First-principles data

Calculations on an O vacancy near the interface of SiO2 on the polar faces of 4H-SiC (1.7 Å into the amorphous SiO2 from interface 2, the C face, (000-1), of 4H-SiC against SiO2, at a site bonded to 2 Si) with hybrid DFT (HSE06) (remark: one site in one model; one charge is only metastable; this method missed its lab check) yield a transition level above valence band of 4H-SiC (-1/-2) of 3.40 eV, a transition level below conduction band of 4H-SiC (-1/-2) of -0.26 eV, a transition level above valence band of amorphous SiO2 (-1/-2) of 5.68 eV and a transition level below conduction band of amorphous SiO2 (-1/-2) of 1.79 eV.